| crystal | theory | remark | distance to the nearest Mo atom (at the easiest hop's saddle) [Å] | height above the clean surface's outermost atom (at the easiest hop's saddle) [Å] | Bader charge (at the easiest hop's saddle) [e] | magnitude of its Hirshfeld spin moment (at the easiest hop's saddle) [μB] |
|---|---|---|---|---|---|---|
| a single Mn adatom on Mo(211) | r2SCAN+rVV10 | the slab's magnetism may be an artefact | 2.65 | 1.43 | 0.27 | 4.42 |